Computed values

[DFT (PBEsol)] BaPt3B (space group P4mm): lowest optical phonon frequency at Γ (imaginary shown as negative) = 86.28 1/cm
[MACE-MPA-0 (machine-learned potential)] Cu2Pd2In3Sn (space group Pmm2): Voigt–Reuss–Hill shear modulus = 20.73 GPa, Hill Young's modulus E_H = 56.79 GPa, Poisson's ratio (Voigt–Reuss–Hill average) = 0.370, v_L (polycrystal) = 3.363 km/s, speed of sound (shear waves, polycrystal) = 1.528 km/s, elastic Debye temperature θ_D = 193.0 K
[r2SCAN+D4+SOC] Al5GaP5As (space group P1): heat of formation = -0.68 eV atom⁻¹
[HSE06+D3] skippenite (Bi2Se2Te) (space group R-3m), +3.6% uniaxial deformation along [0001]: average strain perpendicular to the loading direction = -0.396 %
[PET-MAD-S 1.6 (machine-learned potential)] Cd2LaInSi (space group I4mm): elastic constant C44 = 24.63 GPa, Poisson's ratio (Voigt–Reuss–Hill average) = 0.321, v_L (polycrystal) = 3.854 km/s, speed of sound (shear waves, polycrystal) = 1.979 km/s, elastic Debye temperature θ_D = 230.4 K
[r2SCAN+D3(BJ)] CFN (space group I4mm) (remark: doubtful): calculated E_g^dir = 6.733 eV
[DFT (PBEsol)] SrCd5P4 (space group P-3m1): heat of formation = -0.29 eV atom⁻¹
[DFT (PBEsol)] Sc4RhCo2Hg (space group R-3m), -2.4% isotropic strain within the (0001) plane: length of lattice vector a = 4.422 Å, lattice parameter c = 23.10 Å, mass per unit volume = 7.656 g/cm³, ⟨d_NN⟩ = 2.711 Å, shortest Hg–neighbor distance in the first coordination shell = 2.802 Å, first-shell Hg bond distance (max.) = 3.255 Å